Calculated properties

## P21/c Hf0.5Zr0.5O2 with 3.12% of the cations replaced by Ba, charge-balanced by O vacancies at 1.56% site concentration, on a (111) polar-phase template at +3% epitaxial strain, in its own energetically favored orientation, one Zr16Hf15BaO63 quasirandom configuration
r2SCAN+rVV10 results
average bond distance of Ba to its bonded neighbors: 2.581 Å